First-principles data

alpha-CaH2, neutral helium interstitial (He(i)), 24-atom cell, Ca-rich / r2SCAN meta-GGA / energy of formation 1.40 eV
InGa2PAs2 (Cm, no. 8), neutral phosphorus-site vacancy (V(P)), 36-atom cell, from the pure elements / HSE06 hybrid DFT (remark: doubtful: it includes the strain energy of another functional's geometry) / energy of formation 3.34 eV
SrBiAsO5 (P-1, no. 2), neutral arsenic-site vacancy (V(As)), 32-atom cell, from the pure elements / DFT (PBEsol) / energy of formation 7.42 eV
Ti3SiO8 (Cm), neutral O vacancy (site 6 of 8), 36-atom cell, from the pure elements / HSE06 hybrid DFT (remark: doubtful: it includes the strain energy of another functional's geometry) / energy of formation 5.13 eV
IrAgCu6 (P4/mmm), neutral Cu vacancy (next to 4 Ag and 8 Cu), 32-atom cell, from the pure elements / r2SCAN meta-GGA / energy of formation 0.78 eV
Y3Pt2Au3 (P31m, no. 157), neutral platinum-on-gold antisite defect (Pt(Au)), 24-atom cell, from the pure elements / DFT (PBEsol) / energy of formation -0.31 eV
KTlAu2Te2 (P-3m1), neutral K interstitial, 24-atom cell, from the pure elements / SevenNet-0 (machine-learned potential) / energy of formation -0.59 eV
InGaAl4As6 (P3m1, no. 156), neutral aluminum-on-arsenic antisite defect (Al(As)) (site 2 of 6), 48-atom cell, from the pure elements / mBEEF (remark: doubtful: it includes the strain energy of another functional's geometry) / energy of formation 3.75 eV